formula, symmetry, case, theory, remark, result
HfZrO4, Pc, "Fe migration by the interstitial mechanism, an ordered alloy, path: the lowest for long-range travel along one line, charge +3", HSE06, a change of spin could lower the barrier; a rival form or path lies close; not checked against measurements, migration volume (positive if pressure raises the barrier) -2.4 Å³
beta-Ga2O3, -, "oxygen-vacancy-assisted migration of oxygen-site nitrogen, path: the lowest for long-range travel along one line, charge -1", r2SCAN, a rival form or path lies close; not checked against measurements, migration volume (positive if pressure raises the barrier) 3.8 Å³; slope of the migration barrier with tensile biaxial strain in the (001) plane -75 meV/%; slope of the migration barrier with tensile strain under uniaxial stress along [100] 61 meV/%
Au, Fm-3m, "Co migration by the vacancy mechanism, path: the lowest for long-range travel, on Au's site, paired with a vacancy of Au", r2SCAN, a rival form or path lies close; the same calculation in PBEsol missed its lab check, migration volume (positive if pressure raises the barrier) 3.1 Å³; slope of the migration barrier with tensile biaxial strain in the (111) plane (minimum over orientations) -22 meV/%; slope of the migration barrier with tensile biaxial strain in the (111) plane (maximum over orientations) -11 meV/%; slope of the migration barrier with tensile strain under uniaxial stress along [100] (minimum over orientations) -41 meV/%; slope of the migration barrier with tensile strain under uniaxial stress along [100] (maximum over orientations) 17 meV/%
anatase (TiO2), -, "cobalt diffusing interstitially, path: the lowest for long-range travel, charge +3", HSE06, a rival form or path lies close; not checked against measurements, migration volume (positive if pressure raises the barrier) 1.2 Å³
ZnO, -, "zinc-vacancy-assisted migration of zinc-site nickel, path: the lowest for long-range travel within one plane, charge -2", PBEsol, a rival form or path lies close; not checked against measurements, migration volume (positive if pressure raises the barrier) -5.8 Å³
monoclinic HfO2, -, "beryllium diffusing interstitially, path: the lowest for long-range travel along one line, charge +2", HSE06, a rival form or path lies close; not checked against measurements, migration volume (positive if pressure raises the barrier) 2.6 Å³; slope of the migration barrier with tensile biaxial strain in the (001) plane 6 meV/%; slope of the migration barrier with tensile strain under uniaxial stress along [100] -27 meV/%
zircon-type HfSiO4, -, "oxygen-vacancy-assisted migration of oxygen-site fluorine, path: the lowest for long-range travel, charge +1", HSE06, a rival form or path lies close; not checked against measurements, migration volume (positive if pressure raises the barrier) 0.4 Å³; slope of the migration barrier with tensile biaxial strain in the (001) plane -25 meV/%; slope of the migration barrier with tensile strain under uniaxial stress along [100] (minimum over orientations) -25 meV/%; slope of the migration barrier with tensile strain under uniaxial stress along [100] (maximum over orientations) 2 meV/%
fcc Ir, Fm-3m, "B migration by the interstitial mechanism, path: the lowest for long-range travel", RPBE, the same calculation in PBEsol missed its lab check, migration volume (positive if pressure raises the barrier) 3.3 Å³; slope of the migration barrier with tensile biaxial strain in the (111) plane (minimum over orientations) -297 meV/%; slope of the migration barrier with tensile biaxial strain in the (111) plane (maximum over orientations) -37 meV/%; slope of the migration barrier with tensile strain under uniaxial stress along [100] -30 meV/%
Ge, -, "tantalum diffusing interstitially, path: the lowest for long-range travel, charge +2", HSE06, the same calculation in r2SCAN missed its lab check, migration volume (positive if pressure raises the barrier) 14.9 Å³; slope of the migration barrier with tensile biaxial strain in the (001) plane -88 meV/%; slope of the migration barrier with tensile strain under uniaxial stress along [110] (minimum over orientations) -51 meV/%; slope of the migration barrier with tensile strain under uniaxial stress along [110] (maximum over orientations) -35 meV/%
4H-SiC, -, "helium diffusing interstitially, path: the lowest for long-range travel within one plane, charge 0", PBEsol, a rival form or path lies close; not checked against measurements, migration volume (positive if pressure raises the barrier) 2.2 Å³; slope of the migration barrier with tensile biaxial strain in the (001) plane -7 meV/%; slope of the migration barrier with tensile strain under uniaxial stress along [100] (minimum over orientations) -55 meV/%; slope of the migration barrier with tensile strain under uniaxial stress along [100] (maximum over orientations) 24 meV/%
Al, -, "aluminum-vacancy-assisted migration of aluminum-site indium, path: the lowest for long-range travel", r2SCAN, the same calculation in PBEsol missed its lab check, migration volume (positive if pressure raises the barrier) 4.2 Å³; slope of the migration barrier with tensile biaxial strain in the (111) plane (minimum over orientations) -41 meV/%; slope of the migration barrier with tensile biaxial strain in the (111) plane (maximum over orientations) -17 meV/%; slope of the migration barrier with tensile strain under uniaxial stress along [100] (minimum over orientations) -54 meV/%; slope of the migration barrier with tensile strain under uniaxial stress along [100] (maximum over orientations) 23 meV/%
AlN, -, "vanadium diffusing interstitially, path: the lowest for long-range travel within one plane, charge +2", HSE06, depends on the cell's size; a rival form or path lies close; not checked against measurements, migration volume (positive if pressure raises the barrier) 5.0 Å³
diamond cubic Si, Fd-3m, "Pt migration by the interstitial mechanism, path: the lowest for long-range travel, charge 0", HSE06, an unconfirmed saddle; the same calculation in r2SCAN missed its lab check, migration volume (positive if pressure raises the barrier) -5.0 Å³; slope of the migration barrier with tensile biaxial strain in the (001) plane (minimum over orientations) 33 meV/%; slope of the migration barrier with tensile biaxial strain in the (001) plane (maximum over orientations) 49 meV/%; slope of the migration barrier with tensile strain under uniaxial stress along [110] (minimum over orientations) 4 meV/%; slope of the migration barrier with tensile strain under uniaxial stress along [110] (maximum over orientations) 42 meV/%
MgO, -, "oxygen-vacancy-assisted migration of oxygen-site chlorine, path: the lowest for long-range travel, charge +1", DD-r2SCAN, a rival form or path lies close; not checked against measurements, migration volume (positive if pressure raises the barrier) 10.6 Å³; slope of the migration barrier with tensile biaxial strain in the (001) plane (minimum over orientations) -247 meV/%; slope of the migration barrier with tensile biaxial strain in the (001) plane (maximum over orientations) -128 meV/%; slope of the migration barrier with tensile strain under uniaxial stress along [110] (minimum over orientations) -167 meV/%; slope of the migration barrier with tensile strain under uniaxial stress along [110] (maximum over orientations) -44 meV/%
rutile SnO2, P42/mnm, "In migration by the interstitial mechanism, path: the lowest for long-range travel along one line, charge +3", PBEsol, a rival form or path lies close; not checked against measurements, migration volume (positive if pressure raises the barrier) 0.2 Å³; slope of the migration barrier with tensile biaxial strain in the (001) plane -16 meV/%; slope of the migration barrier with tensile strain under uniaxial stress along [100] -3 meV/%
cubic diamond (C), -, "carbon-vacancy-assisted migration of carbon-site gallium, path: the lowest for long-range travel, charge -2", r2SCAN, depends on the cell's size; this method missed its lab check, migration volume (positive if pressure raises the barrier) 5.4 Å³; slope of the migration barrier with tensile biaxial strain in the (001) plane (minimum over orientations) -469 meV/%; slope of the migration barrier with tensile biaxial strain in the (001) plane (maximum over orientations) 130 meV/%; slope of the migration barrier with tensile strain under uniaxial stress along [110] (minimum over orientations) -231 meV/%; slope of the migration barrier with tensile strain under uniaxial stress along [110] (maximum over orientations) 250 meV/%